First-principles data

According to r²SCAN, a (021) slab of orthorhombic Co₆GaAl₅ in Cmmm, orthorhombic (top layer Co, then Ga and, on the other side, top layer Al, then Co, Al, Co, Al, Co, Al, Co and Al) has an averaged surface energy E_surf of 2.62 J/m2 and a mean surface stress (fxx + fyy)/2 (tension positive) of 1.7 N/m.

At the HSE06 level, a (101̄1) slab of 9R-cesium nickel trifluoride (top layer Cs, then F, from the bulk band edges) shows an electron affinity of 0.9 eV.

At the r²SCAN level, a (100) slab of cubic Mg₃Ru₂ in P4₁32, cubic (top layer Mg, then Ru) shows an E_surf of 1.5 J/m2.

According to r2SCAN+rVV10 with HSE06 band edges, a Se vacancy defect in orthorhombic KAuSe in Cmcm, orthorhombic (in the growth regime where the defect forms most readily) (remark: further charges may be stable) has a formation energy in the +2 charge state with the Fermi level at the valence band maximum of 2.64 eV, a formation energy in the +1 charge state with the Fermi level at the valence band maximum of 1.98 eV and a formation energy in the 0 charge state with the Fermi level at the valence band maximum of 1.66 eV.

According to r2SCAN+rVV10 with HSE06 band edges, a Te self-interstitial in cubic ordered CdTe₀.₈₇₅Se₀.₁₂₅ in F4̄3m, cubic has an unpaired electron count at charge +1 of 1 and an unpaired electron count at charge 0 of 0.00.

At the r2SCAN+rVV10 with HSE06 band edges level, vanadium incorporated on the W sublattice in trigonal tungsten sulfide selenide (WSeS) in P3̄m1, trigonal (in the growth regime where the defect forms most readily) shows an E_form (EF at midgap) of -0.13 eV.

At the r²SCAN level, a self-trapped hole in Mg2VN3 in Cmc21 (remark: no self-trapped carrier was found) shows a self-trapping energy of 0.00 eV.

According to r2SCAN+rVV10 with HSE06 band edges, a H vacancy defect in monoclinic C₆H₄Ag₂N₂O₅ in P2₁/c, monoclinic (Wyckoff 4e, x = 0.16, y = 0.51, z = 0.37, equilibrated with the competing phases the compound would decompose into) has an E_form (EF at midgap) of 1.39 eV.